Simulation summary

Sr2ZnTe2F2 (P-4m2), +3.6% biaxial strain in the (100) plane, other dimensions held by r2SCAN => low-frequency dielectric constant 14.7
AgCuF6 (R-3), +1.2% biaxial strain in the (11-20) plane by HISS => cell volume per atom 13.0 Å3/atom
Zr<sub>2</sub>N (#164) by MACE-MPA-0 (machine-learned potential) => cell volume per atom 16.4 Å3/atom
EuAg<sub>3</sub>Ga (#107) by PBEsol+SOC => density of electronic states g(E) within roughly 0.2 eV on either side of the Fermi level 1.139 states/eV per atom, max. atomic spin moment m<sub>s</sub> 6.504 Bohr magnetons, largest absolute orbital contribution to an atom's magnetic moment 0.387 Bohr magnetons